Compound & Symmetry & System & Functional & Remark & Result & measured \\
\hline
Na2Se & P63/mmc, #194 & under an applied pressure of 0.5 GPa & PBE0+D4 & - & calculated lowest direct bandgap 2.633 eV & - \\
Ca2Pb3Sn3 & P-4m2 & - & revPBE & doubtful & DOS near EF (about ±0.2 eV) 0.423 states/eV per atom & - \\
Ni2Ge & P63/mmc, #194 & - & WC & - & mean atomic volume 12 A^3/atom & - \\
ScBi2GaO6 & R-3, #148 & -3% (0001) biaxial strain & r2SCAN meta-GGA & - & mh* (harmonic average over directions) 1.647 m_e & - \\
KLaHf2O6 & P4/mmm & - & HSE06@PBE & - & calculated lowest direct bandgap 5.461 eV & - \\
ordered Si0.5Ge2.5N4 & I-4, #82 & +1.5% biaxial (001) strain at constant perpendicular cell length & DFT (PBEsol) & - & ⟨σ∥⟩ (tension positive) 6.392 GPa & - \\
GaAl2B3N6 & P3m1, #156 & under an applied pressure of 6 GPa & r²SCAN+rVV10 & - & ΔV/V0 -3.222 % & - \\
Mg3SSeTe & P3m1, #156 & +1% axial strain in the [11-20] direction & CHGNet 0.3.0 (machine-learned potential) & - & strain-induced change in total energy 0.173 meV atom⁻¹; uniaxial stress (tension positive) 0.194 GPa & - \\
SrSnHf2O6 & P4/mmm, #123 & - & MACE-MPA-0 (machine-learned potential) & without LO-TO splitting & top zone-centre optical mode 768 1/cm & - \\
InAgO & P4/mmm, #123 & - & DFT-LDA & - & E_form -0.4 eV/atom & - \\
BiSb5Te9 & Cm, #8 & -1.2% (001) biaxial strain & r²SCAN+rVV10 & doubtful: the gap is so narrow that the bands may be crossed or inverted & calculated E_gap 0.1 eV & - \\
W2MoO9 & P4/mmm & at 2.5 GPa & DFT (PBE) & - & ΔV/V0 -1.083 % & - \\
Mo3Ga & Cmmm, #65 & - & r2SCAN meta-GGA & - & DOS near EF (about ±0.2 eV) 0.529 states/eV per atom; average electron speed at the Fermi level 5.628 10⁵ m/s & - \\
KSrZrNbO6 & P4/nmm, #129 & +0.75% (001) biaxial strain & r2SCAN meta-GGA & doubtful & me* 0.47 m_e & - \\
ordered Ta0.5Nb0.5W & P2/m, #10 & +1.5% axial strain in the [010] direction & DFT (PBE) & - & length of lattice vector a 2.793 Å; cell length b 4.639 Å; unit-cell edge length c 5.341 Å; theoretical density 15.63 g/cm^3; mean NN distance 2.788 Å; distance from tantalum to the closest atom in its first coordination shell 2.792 Å & - \\
marcasite-type RuSb2 & - & -2% (001) biaxial strain & r2SCAN meta-GGA & - & frequency of the lowest Γ-point optical mode (negative values denote imaginary frequencies) 95.14 1/cm & - \\
fluorite-type CoSi2 & Fm-3m, #225 & -2% (001) biaxial strain & SevenNet-l3i5 (machine-learned potential) & - & strain-induced change in total energy 2.150 meV atom⁻¹; ⟨σ∥⟩ (tension positive) -1.213 GPa & - \\
cubic RbCdF3 & Pm-3m & on the lattice of CsCdF3 & GW (G₀W₀@PBE) & - & calculated lowest direct bandgap 7.624 eV & - \\
Au9HgSn2 & C2 & - & DFT (PBE) & - & mean atomic volume 19 A^3/atom & - \\
MoSi2-type Ti2Zn & - & - & DFT (PBE) & - & mean atomic volume 16 A^3/atom & - \\
Mg2Cd3Hg3O8 & Pm & - & DFT-LDA & doubtful: it includes the strain energy of another functional's geometry & E_form -1.3 eV/atom & - \\
SnSrNb2O6 & P4/mmm, #123 & - & MACE-MPA-0 (machine-learned potential) & - & GH 50.87 GPa; E_Hill 139.8 GPa; elastic stiffness constant C11 326.7 GPa; elastic stiffness constant C12 117.6 GPa; elastic stiffness constant C13 119.2 GPa; elastic stiffness constant C33 293.6 GPa & - \\
NbCo2Pt & P4/mmm, #123 & -1% axial strain in the [110] direction & DFT (PBEsol) & - & magnetic moment 0.2 μ_B/atom & - \\
FePt2Pd & Pmmm & - & EAM (force field) & - & mean atomic volume 14 A^3/atom & - \\
VMoN2 & P4/mmm, #123 & under an applied pressure of 9 GPa & DFT (PBEsol) & - & calculated E_gap 0.0 eV & - \\
Ge3Si11 & R3m, #160 & - & Tersoff (force field) & - & frequency of the lowest Γ-point optical mode (negative values denote imaginary frequencies) 54.71 1/cm & - \\
Co7P5Sb2 & Cmc21, #36 & - & DFT (PBE) & - & magnetic moment 0.0 μ_B/atom & - \\
Mn2CuAgIn8 & P422 & - & PW91 & - & magnetic moment 0.0 μ_B/atom & - \\
MnFe7 & P2/m & +3% biaxial strain in the (001) plane, other dimensions held & DFT-LDA & - & DOS near EF (about ±0.2 eV) 1.077 states/eV per atom; spin polarisation of the electronic states near the Fermi level 41.70 %; largest on-site spin moment 2.321 Bohr magnetons & - \\
ordered Ge0.2Si0.8C & I-4, #82 & - & PET-OMat-S (machine-learned potential) & - & E_form -0.1 eV/atom & - \\
HfTiZr2O8 & P-42m, #111 & +3% axial strain in the [001] direction & r2SCAN meta-GGA & - & me* 2.60 m_e & - \\
fcc Th & - & initially I4/mmm & r2SCAN meta-GGA & - & bulk modulus 54 GPa & bulk modulus = 54.3 GPa (measurement temperature between 1 and 300 K) \\